First-principles data

zinc-blende BP, Si substituting for P (SiP) / DD-RSH-CAM (remark: this charge state isn't settled) / nearest-neighbour Si–B distance, charge state +1: 1.98 Å / Si off-site displacement, q = +1: 0.04 Å